DFT results

| formula | symmetry | functional | remark | enthalpy of mixing ΔH_mix from the P4/nbm end members SrCaSe4 and SrCaS4 [meV/atom] |
|---|---|---|---|---|
| orthorhombic Ca1 S3 Se1 Sr1 | Aem2 | WC | doubtful: it includes the strain energy of another functional's geometry | 12.84 |